Simulation summary

Sc2RhTa3O6F12 [P-3] by r²SCAN+rVV10 -> magnetic moment per atom 0.00 μB/atom
InSbTe [Pnma], temperature: 600, bands: hse06, carriers: electrons, doping: 19 by strained cells' stresses (r²SCAN+rVV10) -> longitudinal elastic constant supplied to AMSET 34 GPa
As1 S1 Sc1 [P3m1], spin-orbit: if heavy by DFT-r2SCAN -> logarithmic average phonon frequency ω$_{log}$ 21.1 meV, defect-free London length λ$_{L}$ calculated with r2SCAN, including the spin-orbit correction if any 95 nm, r2SCAN superconducting coherence length in the clean limit, including any spin-orbit correction 2569 nm, λ⟨ω²⟩ (r2SCAN, with any SOC correction) 213 meV²
Ag1 Hg1 In1 S3 Se1 Zn1 [Pc] by DFT-r2SCAN -> D$_{calc}$ 5.65 g/cm^3, energy above the lowest-energy combination of other phases 29 meV/atom, E$_{coh}$ 2.89 eV per atom